PBE force theorem, mean field predicts that Heusler TiCo<sub>2</sub>Si (transition: Curie) has a mean-field Curie temperature by the force theorem of 570 K. PBE force theorem, mean field gives hexagonal Co<sub>3</sub>Mn<sub>2</sub>Y [P6/mmm] (transition: Curie) a mean-field Curie temperature by the force theorem of 835 K. PBE force theorem, mean field gives orthorhombic MnWB [Pnma] (transition: Curie) a mean-field Curie temperature by the force theorem of 672 K. PBE force theorem, mean field gives Ruddlesden-Popper FeSr<sub>2</sub>O<sub>4</sub> (transition: Curie) a mean-field Curie temperature by the force theorem of 834 K. LDA force theorem, mean field gives triclinic Cu<sub>5</sub>F<sub>14</sub> [P-1] (transition: Curie) a mean-field Curie temperature by the force theorem of 280 K. PBE force theorem, mean field predicts that antiperovskite PdCo<sub>3</sub>N (transition: Curie) has a mean-field Curie temperature by the force theorem of 971 K. PBE force theorem, mean field predicts that LiNi8 [I4/mmm] (transition: Curie) has a mean-field Curie temperature by the force theorem of 358 K. PBE force theorem, mean field gives hexagonal FeRe<sub>3</sub> [P6<sub>3</sub>/mmc] (transition: Curie) a mean-field Curie temperature by the force theorem of 406 K. PBE force theorem, mean field gives Mn2Co4GaAs [P4/mmm] (transition: Curie) a mean-field Curie temperature by the force theorem of 1146 K. PBE force theorem, mean field predicts that orthorhombic Pt<sub>5</sub>Co<sub>4</sub>Nb [Pmmm] (transition: Curie) has a mean-field Curie temperature by the force theorem of 1277 K. PBE force theorem, mean field gives cubic SnFe<sub>7</sub> [Im-3m] (transition: Curie) a mean-field Curie temperature by the force theorem of 1907 K. LDA force theorem, mean field predicts that hexagonal cobalt (Co) [P6<sub>3</sub>/mmc] (transition: Curie) has a mean-field Curie temperature by the force theorem of 1420 K. PBE force theorem, mean field predicts that tetragonal Co<sub>4</sub>Fe<sub>3</sub>Ti [P4/mmm] (transition: Curie) has a mean-field Curie temperature by the force theorem of 1727 K.